Simulation summary

Formula	Symmetry	Case	Theory	Result
MgScPt	Cmcm, No. 63	biaxially strained by -3% in the (001) plane	DFT (r2SCAN)	lattice parameter a 4.197 Å; unit-cell parameter b 8.974 Å; cell length c 5.777 Å; density 8.069 g/cm3; ⟨dNN⟩ 2.711 Å; shortest Pt–neighbor distance in the first coordination shell 2.696 Å
ZnN₂F₂	C2/m, No. 12	-	r2SCAN+D3(BJ)	lattice parameter a 5.481 Å; unit-cell parameter b 3.165 Å; cell length c 7.948 Å; density 3.165 g/cm3; ⟨dNN⟩ 1.669 Å; average distance from Zn to its 6 nearest neighbors 2.053 Å